DFT results

Task: estimate the DFT (PBEsol) result for rhombohedral nickel(II) carbonate (R-3c) (under +3% shear between [11-20] and [1-100]).
Answer: total magnetic moment per atom 0.00 μB/atom

Q: What does DFT (PBE) give for SrBaRu2O6 (Fm-3m) (at 4 GPa)?
A: The total magnetic moment per atom is 0.34 μB/atom.